First-principles data

| Crystal | System | Functional | Remark | Result |
|---|---|---|---|---|
| Zn vacancy near the interface of amorphous HfO$_{2}$ on amorphous InGaZn$_{4}$O$_{7}$ | 2.2 Å from interface 1 on the amorphous InGaZn$_{4}$O$_{7}$ side | HISS | one site in one model; a metastable level in HSE06; the glass itself may hold the carrier; the defect moves or rebonds away from this site; includes a wider rearrangement of the stack; the same calculation in HSE06 missed its lab check | transition level above valence band of amorphous InGaZn4O7 (+1/0) 2.42 eV |
| nitrogen on the oxygen site with added hydrogen near the interface of a-Al$_{2}$O$_{3}$ on a-InGaZn$_{4}$O$_{7}$ | 6.4 Å from interface 1 on the amorphous InGaZn$_{4}$O$_{7}$ side | HISS | one site in one model; includes a wider rearrangement of the stack; the same calculation in HSE06 missed its lab check | transition level above valence band of amorphous InGaZn4O7 (+5/+3) 1.78 eV; transition level above valence band of amorphous InGaZn4O7 (+3/0) 1.81 eV |